{"compound": "Si at the Σ13 (320)[001] symmetric tilt grain boundary in fcc Cu", "system": "substituting for Cu 1.7 Å from the boundary plane, one solute atom per 0.69 nm²", "method": "DFT-r2SCAN", "remark": "this method missed its lab check", "segregation energy from a substitutional site in bulk Cu (negative if bound) [eV]": -0.03}